Simulation summary

bare W(110), O atom (bonded to 3 W of the surface) of reacted CO2 (split into CO (on W) and O (on W)), coverage 0.88 per nm² by RPBE ΔSCF on r²SCAN+rVV10 geometries (remark: not checked against measurements; other products may be lower) -> O 1s binding energy shift relative to O bonded to C in gas-phase CO2 (work function of the adsorbate-free surface added) -5.93 eV
amorphous In-Ga-Zn oxide (In:Ga:Zn = 10:1:1), O atom (neighbours In at 2.06 Å (which has 5 O), In at 2.11 Å (5 O), In at 2.11 Å (6 O); 2.98 Å from the defect) at an O vacancy holding one H (charge +1; as H on metal; the missing O was bonded to 4 In; nearest metals In at 2.1 Å, In at 2.2 Å, In at 2.3 Å, In at 2.6 Å and In at 3.5 Å) by LAK ΔSCF on r²SCAN geometries (remark: not checked against measurements; a learned potential made the glass; without the cell's charged background, about 0.2 eV higher per unit of positive charge) -> ΔE_B(O 1s) with respect to the pristine-film O average 0.04 eV
bare a-InGaZnO4, O atom (bonded to Mo) of intact adsorbed MoO2Cl2, coverage 0.86 per nm² by PBEsol ΔSCF on r²SCAN+rVV10 geometries (remark: not checked against measurements; one small patch, and a learned potential made the glass; partly dissociated, with a bond stretched by over 18%; at best metastable, as a reacted form is lower; less sure, as electrons probably drifted into a level that the hole pulls down) -> O 1s core-level shift with respect to Mo-bound O in gaseous MoO2Cl2 -1.25 eV
Si4O5N2 on Si(001), O atom (bonded to 2 Si at 1.59 to 1.76 Å with an angle of 162°; 2.2 Å from the defect's centre; 2.5 Å into the amorphous Si4O5N2 from the interface) at interstitial H (charge -1; 4.2 Å into the amorphous Si4O5N2 from the interface) in a stack by PBEsol ΔSCF on HSE06 geometries (remark: atoms' shifts narrowly missed their lab check; one small model of the interface) -> XPS binding-energy shift of O 1s from the same atom's defect-free value -1.81 eV, ΔE_B^initial(O 1s) vs. the same atom without the defect -1.72 eV, screening part of the defect-induced O 1s core-level shift (same atom, with vs. without the defect) -0.09 eV
O-precovered Ru(0001) (0.25 ML, hcp sites, 2×2), O atom (bonded to C, and to 2 Ru of the surface; accepting an H bond from O) of intact adsorbed hexafluoroacetylacetone (enol), coverage 0.99 per nm² by r²SCAN ΔSCF on r²SCAN+rVV10 geometries (remark: not checked against measurements) -> core-level O 1s binding-energy shift (relative to O bonded to C in gaseous Hhfac, after adding the adsorbate-free surface's work function) -2.88 eV, initial-state part of the O 1s shift (relative to O bonded to C in gaseous Hhfac, after adding the adsorbate-free surface's work function) 0.45 eV, final-state (screening) part of the O 1s shift (relative to O bonded to C in gaseous Hhfac, after adding the adsorbate-free surface's work function) -3.33 eV
OH-terminated amorphous SiO2 (4.1 OH nm⁻²), O atom (in a molecule with no bond to the surface; bonded to H and C; donating an H bond to O) of intact adsorbed hexafluoroacetylacetone (enol), coverage 0.69 per nm² by HSE06 ΔSCF on r²SCAN+rVV10 geometries (remark: not checked against measurements; one small patch, and a learned potential made the glass; the surface is metastable, as it has a lower form) -> core-level O 1s binding-energy shift (relative to O bonded to H and C in gaseous Hhfac) -0.45 eV
non-crystalline In–Ga–Zn oxide with [In]:[Ga]:[Zn] = 5:1:3, O atom (neighbours Ga at 1.89 Å (which has 4 O), Zn at 2.02 Å (4 O), In at 2.24 Å (6 O), In at 2.35 Å (5 O); 3.54 Å from the defect) at an O vacancy holding one H (charge +1; as H on metal; the missing O was bonded to 3 In and 1 Zn; nearest metals Zn at 1.6 Å, In at 2.1 Å, In at 2.6 Å, Zn at 3.0 Å and In at 3.0 Å) by HSE06 ΔSCF on r²SCAN geometries (remark: not checked against measurements; a learned potential made the glass; without the cell's charged background, about 0.2 eV higher per unit of positive charge) -> ΔE_B(O 1s) with respect to the pristine-film O average 0.08 eV
bare α-Al2O3(0001), O atom (bonded to H and C; donating an H bond to O) of intact adsorbed hexafluoroacetylacetone (enol), coverage 0.73 per nm² by r²SCAN ΔSCF on r²SCAN+rVV10 geometries (remark: not checked against measurements; at best metastable, as a reacted form is lower; a bond of the surface opens) -> core-level O 1s binding-energy shift (relative to O bonded to H and C in gaseous Hhfac) -1.70 eV, initial-state part of the O 1s shift (relative to O bonded to H and C in gaseous Hhfac) -0.95 eV, final-state (screening) part of the O 1s shift (relative to O bonded to H and C in gaseous Hhfac) -0.75 eV
amorphous HfO2 capacitor with TiN(001) electrodes and 5.2 excess O atoms per nm², O atom (bonded to 1 H at 0.97 Å, 1 Ti at 2.00 Å and 1 Hf at 2.39 Å; bonded to the added H; 2.1 Å into the amorphous HfO2 from the electrode's outer plane) at interstitial H (2.4 Å into the amorphous HfO2 from the electrode's outer plane) in a stack by r²SCAN ΔSCF (remark: atoms' shifts narrowly missed their lab check; one small model of the interface; the stack has a lower, rebuilt form; the shift's zero is unsure by a few tenths of an eV) -> O 1s XPS peak shift toward higher binding energy relative to the mean line of defect-free a-HfO2 at 3–5.5 Å from the metal 1.13 eV
Ga2O3 in the amorphous phase, O atom (neighbours Ga at 1.86 Å (which has 5 O), Ga at 1.87 Å (4 O), Ga at 1.90 Å (4 O); 2.38 Å from the defect) at an O vacancy holding one H (charge +1; as H on metal; the missing O was bonded to 4 Ga; nearest metals Ga at 1.8 Å, Ga at 2.1 Å, Ga at 2.2 Å, Ga at 2.3 Å and Ga at 3.4 Å) by r²SCAN ΔSCF (remark: not checked against measurements; a learned potential made the glass; without the cell's charged background, about 0.2 eV higher per unit of positive charge) -> ΔE_B(O 1s) with respect to the pristine-film O average 0.63 eV
amorphous HfO2 film on amorphous InGaZn4O7, O atom (bonded to 3 Hf at 2.04 to 2.21 Å; 1.8 Å into the amorphous HfO2 from the interface) in a stack by r²SCAN ΔSCF on HSE06 geometries (remark: atoms' shifts narrowly missed their lab check; one small model of the interface; includes this model's interface dipole) -> ΔBE(O 1s) vs. the amorphous InGaZn4O7 interior mean -0.47 eV
adsorbate-free Cu(111), O atom (in OH; bonded to H, and to 3 Cu of the surface) of reacted H2O2 (split into 2 × OH (on Cu)), coverage 1.14 per nm² by r²SCAN ΔSCF on r²SCAN+rVV10 geometries (remark: not checked against measurements; other products may be lower) -> ΔBE(O 1s) vs. O bonded to H and O in H2O2(g), adsorbate-free work function added -4.87 eV, initial-state part of the O 1s shift (relative to O bonded to H and O in gaseous H2O2, after adding the adsorbate-free surface's work function) -0.59 eV, final-state (screening) part of the O 1s shift (relative to O bonded to H and O in gaseous H2O2, after adding the adsorbate-free surface's work function) -4.28 eV